Simulation summary

r2SCAN run on SiO2, recoiling Si atom, α-quartz structure, bonded to 4 O, 180-atom cell at 0 K, kicked along [0.5 0.5 -1 -0.51], 36° from pointing at a bonded neighbour, on a line that passes 0.7 Å from the O atom 3.4 Å ahead, one trajectory after a recoil of 39.1 eV (remark: not checked against measurements) finished: energy stored in the relaxed damage = 8.24 eV
RPBE on r²SCAN geometries run on aluminium nitride in No. 186, Al recoil, wurtzite structure, bonded to 4 N, 192-atom cell at 0 K, kicked along [-0.7 1 -0.3 0.12], 50° from pointing at a bonded neighbour, on a line that passes 0.8 Å from the Al atom 3.0 Å ahead, one trajectory after a recoil of 39.1 eV (remark: not checked against measurements) finished: energy stored in the relaxed damage = 11.38 eV
r2SCAN run on hafnium dioxide, O recoil, monoclinic baddeleyite structure, axes a < b < c, β = 99°, bonded to 4 Hf, 192-atom cell at 0 K, kicked along [0.17 -1 0.28], 30° from pointing at a bonded neighbour, on a line that passes 1.1 Å from the Hf atom 1.9 Å ahead, one trajectory after a recoil of 35.7 eV (remark: not checked against measurements) finished: energy stored in the relaxed damage = 5.56 eV
r²SCAN molecular dynamics run on Si3N4, recoiling N atom, β-Si3N4 structure, off the threefold axes, bonded to 3 Si, 182-atom cell at 0 K, kicked about 3° off [0001], 34° from pointing at a bonded neighbour, on a line that passes 0.1 Å from the N atom 2.9 Å ahead (remark: not checked against measurements) finished: energy stored in the relaxed damage (after a recoil of 20.6 eV) = 6.70 eV, energy stored in the relaxed damage (after a recoil of 24.8 eV) = 6.70 eV, energy stored in the relaxed damage (after a recoil of 29.7 eV) = 9.20 eV
r2SCAN run on carbon in No. 227, C recoil, bonded to 4 C, 184-atom cell at 0 K, kicked along [-1 0.19 0], 47° from pointing at a bonded neighbour, on a line that passes 0.7 Å from the C atom 3.5 Å ahead, one trajectory after a recoil of 35.7 eV (remark: not checked against measurements; run without spin, though a magnetic state lies lower) finished: energy stored in the relaxed damage = 18.77 eV
HSE06 on r²SCAN geometries run on SiC in F-43m, recoiling C atom, bonded to 4 Si, 184-atom cell at 0 K, kicked about 3° off [111], 68° from pointing at a bonded neighbour, on a line that passes 1.6 Å from the Si atom 3.2 Å ahead, one trajectory after a recoil of 20.6 eV (remark: not checked against measurements) finished: energy stored in the relaxed damage = 6.36 eV
HSE06 on r²SCAN geometries run on gallium(III) arsenide in No. 216, As recoil, bonded to 4 Ga, 144-atom cell at 0 K, kicked along [0.32 -0.48 1], 26° from pointing at a bonded neighbour, on a line that passes 1.1 Å from the Ga atom 2.2 Å ahead, one trajectory after a recoil of 17.2 eV (remark: not checked against measurements) finished: energy stored in the relaxed damage = 5.51 eV
r2SCAN run on disilicon dinitride oxide, N recoil, sinoite structure, axes c < b < a, bonded to 3 Si, 200-atom cell at 0 K, kicked along [0.34 0.45 -1], 51° from pointing at a bonded neighbour, on a line that passes 1.3 Å from the Si atom 1.1 Å ahead, one trajectory after a recoil of 17.2 eV (remark: not checked against measurements) finished: energy stored in the relaxed damage = 9.88 eV
r²SCAN molecular dynamics run on aluminium oxide, O recoil, corundum structure, bonded to 4 Al, 190-atom cell at 0 K, kicked along [-0.2 -0.8 1 -0.17], 61° from pointing at a bonded neighbour, on a line that passes 0.9 Å from the Al atom 3.1 Å ahead (remark: not checked against measurements) finished: energy stored in the relaxed damage (after a recoil of 24.8 eV) = 11.40 eV
HSE06 on r²SCAN geometries run on germanium in No. 227, Ge recoil, bonded to 4 Ge, 144-atom cell at 0 K, kicked along [-1 0.19 0], 47° from pointing at a bonded neighbour, on a line that passes 1.5 Å from the Ge atom 4.5 Å ahead, one trajectory after a recoil of 20.6 eV (remark: not checked against measurements) finished: energy stored in the relaxed damage = 6.32 eV